Simulation summary

r2SCAN gives Y2Al3S6 (C2) (remark: doubtful: the cell and its end members may not have kept one structure) a mixing enthalpy with respect to C2/m Al5S6 and C2/m Y5S6 of 83.97 meV atom⁻¹.